Calculated properties

crystal & case & theory & remark & result \\
\hline
rearranged, initially bare β-Si3N4(0001) with 2.7 N/nm² each replaced by 3 Br & 1.50 nm² cell & r2SCAN+rVV10 & a rebuilt layer, which a real surface needn't reach; from a provisional projection & initial-state average ICOHP of the back bonds to N left unbroken, for surface Si that gains 1 added Br neighbours -7.54 eV; final-state average ICOHP of the unbroken back bonds to N of surface Si atoms having 1 added Br neighbours -8.01 eV \\
initially clean (100) surface of ZrN after 4.8 N per nm² have each been replaced by 2 O & 0.84 nm² cell & r2SCAN+rVV10 & a rebuilt layer, which a real surface needn't reach; from a provisional projection & avg. ICOHP(Zr–N) before modification (intact back bonds, lifted surface Zr bound to 3 added O) -3.58 eV; mean post-modification ICOHP of the unbroken back bonds to nitrogen for a lifted surface zirconium atom bonded to 3 of the added oxygen atoms -4.99 eV \\